First-principles data

When the reaction Si-N + HCl → Si-Cl + H-N of one molecule with one Si-N bond in Si₅₂N₅₆H₁₆ model of Si-rich a-SiN:H with 13% hydrogen content (at one 1.76 Å bond picked for a low transition state, with the attacked Si bonded to 3 N and 1 Si, and the leaving N to 3 Si at angles of 106° and 117° to the bond, in the product) is calculated with r2SCAN+rVV10 (remark: the glass is a bond-switching model; the attacked bond doesn't fully break), the d(Si–N) between the attacked and leaving atoms is 2.01 angstrom, the distance from the molecule-derived Cl to the attacked Si site is 2.26 angstrom, the internuclear distance r from the transferred H to the Cl of the attacking molecule is 2.19 angstrom and the N···H distance (leaving atom to transferred atom) is 1.03 angstrom.